| Crystal | System | Functional | Remark | Result |
|---|---|---|---|---|
| Sb in place of one Ru atom 3.9 Å below the stepped Ru(10-15) surface | - | r2SCAN+rVV10 on rescaled rev-vdW-DF2 geometries | the same calculation in rev-vdW-DF2 missed its lab check on pure metals | substitution energy E_sub with SbH3 gas minus 3/2 H2 as the Sb reservoir and solid Ru as the Ru reservoir -0.60 eV |
| substitutional Ti at the Mo site 2.4 Å below the Si-terminated (10-11) surface of hexagonal MoSi2 | - | RPBE on rescaled rev-vdW-DF2 geometries | the same calculation in rev-vdW-DF2 missed its lab check on pure metals | E_sub (Ti replacing Mo, solid Ti and Mo as references) -0.02 eV; segregation energy E_seg with respect to the same type of site at a depth of 4.6 Å (negative if this site is favoured) 0.20 eV |
| Si-for-W substitution in amorphous W2N | mean over sites | PBEsol on r2SCAN geometries | not checked against measurements; a learned potential made the glass | substitutional defect formation energy (bulk Si and bulk W reservoirs) -0.81 eV |
| single N_Rh defect on a site 2.2 Å under the stepped (211) surface of Rh | N relaxes off the site | r2SCAN+rVV10 on rescaled rev-vdW-DF2 geometries | the same calculation in rev-vdW-DF2 missed its lab check on pure metals; the slab may have a lower magnetic state; metastable, as a structure with a displaced host atom lies lower | substitution energy E_sub with NH3 gas minus 3/2 H2 as the N reservoir and solid Rh as the Rh reservoir 1.81 eV; segregation energy E_seg with respect to the same type of site at a depth of 4.5 Å (negative if this site is favoured) -1.88 eV |